Calculated properties

When HfZrSnSe5Te (Cm) is calculated with rVV10, the bulk modulus is 30 GPa. We ran r²SCAN on ZrAl2B6 (R-3m) and found that its bulk modulus is 201 GPa. We ran PET-OMat-S (machine-learned potential) on ordered InP0.75As0.25 (P3m1) and found that its bulk modulus is 54 GPa. We ran GGA-PBEsol on Pb4SSe2Te (P2/m) and found that its bulk modulus is 52 GPa.